Calculated properties

Be2AlGaSi2N6 (P1) / DFT (r2SCAN) / mean electron effective mass 0.38 electron masses
YSI (Pmmn), atomically thin sheet, 1L / r2SCAN+D3(BJ)-ATM+SOC (remark: doubtful) / mean electron effective mass 0.59 electron masses
Ca2BiF (P21/c) / r2SCAN+SOC / mean electron effective mass 0.17 electron masses
Cu3AgNb4O12 (P1) / DFT-PBEsol / mean electron effective mass 1.04 electron masses
MgCu2SiS4 (I-42m) / MS1 / mean electron effective mass 0.27 electron masses
Ba4Sr4SiGe3 (P-43m) / DFT (r2SCAN) / mean electron effective mass 1.12 electron masses
Mg2Cd2ZnS5 (Cm) / DFT (r2SCAN) / mean electron effective mass 0.23 electron masses
CuAg3Cd2I8 (C2) / HLE16 / mean electron effective mass 0.60 electron masses
In6TeS2Se3 (Cm) / HSE06+D3(BJ) / mean electron effective mass 0.14 electron masses
BaSrScBiO6 (R3) / DFT-PBEsol / mean electron effective mass 0.60 electron masses
SrAu2SnSe4 (I222) / DFT-PBEsol (remark: doubtful) / mean electron effective mass 0.37 electron masses
CsLiCu2Br4 (I222) / MS0 / mean electron effective mass 0.58 electron masses
MgBeSn2As4 (I-4) / mBEEF / mean electron effective mass 0.09 electron masses
Ga2GeSe (I-42d) / mBEEF / mean electron effective mass 0.05 electron masses
Cs2Pb2STe2 (C2/m) / DFT-PBEsol / mean electron effective mass 0.61 electron masses
ZrTeS4 (P2/m), atomically thin sheet, number of layers: 3 / EV93 (remark: doubtful) / mean electron effective mass 0.57 electron masses
K2LiAlP2 (Ibam) / DFT (LDA) / mean electron effective mass 0.52 electron masses
BaSrSnO4 (Cmc21) / MGGAC / mean electron effective mass 0.42 electron masses
GaSiGe2C3N (Pm) / DFT (r2SCAN) / mean electron effective mass 0.36 electron masses
Sr3CaCu2Sb2 (P-4m2) / DFT (r2SCAN) (remark: doubtful) / mean electron effective mass 0.17 electron masses
Sr3Sn2GeF18 (R32) / DFT-PBEsol / mean electron effective mass 0.72 electron masses
Rb4GeO4 (P-1) / DFT-PBEsol / mean electron effective mass 0.38 electron masses
ordered Mg0.5Cd0.5I2 (P2/m) / r2SCAN+D3(BJ) / mean electron effective mass 0.40 electron masses
ZrSnS4 (Imma) / mBJ / mean electron effective mass 0.34 electron masses
AgInP2Se6 (P-31c), atomically thin sheet, number of layers: 2 / HISS / mean electron effective mass 0.22 electron masses
Hf2SiGeO8 (I-4m2) / DFT (r2SCAN) / mean electron effective mass 0.59 electron masses
Zn3STeSe (Cc) / GLLB-SC / mean electron effective mass 0.13 electron masses
PdSe6I2 (P-1), sheet, 1 layer / rVV10 (remark: doubtful: it relaxed to a cell whose proportions differ from the given one's by over 8%) / mean electron effective mass 0.77 electron masses
PtAsN (P213) / DFT-PBEsol / mean electron effective mass 0.33 electron masses
CaSnZnCdO4 (Pm) / DFT (r2SCAN) / mean electron effective mass 0.42 electron masses
Rb2CaZn2Se2S2 (Cm) / r2SCAN+D4 / mean electron effective mass 0.28 electron masses
Cs4H2FBr (Pmmm) / DFT (LDA) / mean electron effective mass 0.63 electron masses